Calculated properties

r2SCAN gives the HfMoAl(010) surface (space group Imma, no. 74) a surface formation energy of 2.35 J m-2.
r2SCAN gives the C14 Nb2Ni3Si(10-10) surface a surface formation energy of 2.66 J m-2.
r2SCAN gives the (10-1) surface of Sc2Se2S (space group C2/m) a surface formation energy of 0.49 J m-2.
PBEsol gives the (112) surface of ThCu2Ge2 (space group I4/mmm) a surface formation energy of 1.35 J m-2.